Computed values

When interstitial Li at the perfect screw dislocation in GaP (gallium phosphide) [F-43m, no. 216] (Burgers vector 1/2⟨110⟩, line along ⟨110⟩, core structure: glide set, reconstructed with a double period, one defect per 15.4 Å of line) is calculated with r2SCAN, the nearest-neighbour distance of Li in the bulk, charge state +1 is 2.39 Å and the Löwdin atomic charge on Li in the bulk (q = +1) is 0.77 e.